First-principles data

Task: estimate the PET-MAD-S 1.6 (machine-learned potential) result for Zr_Hf in tetragonal AlPd6Hf in P4/mmm, tetragonal (1 of 4 replaced).
Answer: substitution energy E_sub 0.11 eV

Q: What does PBEsol+D3(BJ) give for P_Ga in SC16 gallium(III) arsenide (1 of 16 replaced) (remark: doubtful: it includes the strain energy of another functional's geometry)?
A: The substitution energy E_sub is 1.27 eV.